Calculated properties

According to DFT (r2SCAN), rhombohedral La2P3 (R-3m) has a La 5d contribution to N(E_F) in states per eV per La atom of 0.20, a La 4f contribution to N(E_F) in states per eV per La atom of 0.060 and a P 3p contribution to N(E_F) in states per eV per P atom of 0.18.
At the DFT (r2SCAN) level, tetragonal Al2BaZn6 (P4/mmm) shows a Ba 5d contribution to N(E_F) in states per eV per Ba atom of 0.57, a Zn 3d contribution to N(E_F) in states per eV per Zn atom of 0.009 and an Al 3p contribution to N(E_F) in states per eV per Al atom of 0.31.
According to DFT (r2SCAN), tetragonal AuGa2Ni2 (P4/mbm) has a Ni 3d contribution to N(E_F) in states per eV per Ni atom of 0.53, an Au 5d contribution to N(E_F) in states per eV per Au atom of 0.12, a Ga 4s contribution to N(E_F) in states per eV per Ga atom of 0.034 and a Ga 4p contribution to N(E_F) in states per eV per Ga atom of 0.27.
At the DFT (r2SCAN) level, tetragonal CdRu4Sc5 (P4/mmm) shows a Sc 3d contribution to N(E_F) in states per eV per Sc atom of 0.48, a Ru 4d contribution to N(E_F) in states per eV per Ru atom of 0.38 and a Cd 4d contribution to N(E_F) in states per eV per Cd atom of 0.012.